{"formula": "polar orthorhombic hafnia", "sg": "No. 29", "case": "(Ti_Hf + Mg_Hf) complex", "xc": "HSE06", "remark": "the host may rearrange around Mg_Hf–Ti_Hf(0); the host may rearrange around Mg_Hf(0)", "binding energy of the complex (positive means attraction) for Mg_Hf^× + Ti_Hf^× ⇌ (Mg_Hf-Ti_Hf)^× [eV]": 0.98}